OSG network (SiCOH) of composition Si$_{27}$C$_{18}$O$_{45}$H$_{54}$ with 1.5 silicon atoms per CH3 group, one CH4 molecule, single-cell bottleneck, center-to-nearest-atom distance 1.69 Å in the pristine glass, closest gas–glass approach 2.03 Å between H and H by rev-vdW-DF2 on r²SCAN+rVV10 geometries (remark: not checked against measurements; the glass is a bond-switching model) => permeation energy barrier ΔE$_{perm}$ (top of the easiest pathway through the glass, with the free gas as zero) 0.64 eV, percolation barrier for diffusion through the glass, measured from the deepest site 0.80 eV
phosphosilicate glass (PSG) with P:Si = 1:8 (Si$_{32}$P$_4$O$_{74}$ model), one triplet O2 molecule by rev-vdW-DF2 on r²SCAN+rVV10 geometries (remark: not checked against measurements; the glass is a bond-switching model; the search can miss sites where the gas takes an electron or reacts) => median permeation barrier over 5 cells (highest point on the lowest-barrier path through the glass, relative to the free gas) 0.76 eV, activation energy for diffusion, from the most stable site to the top of the easiest path through the glass (median of 5 cells) 0.99 eV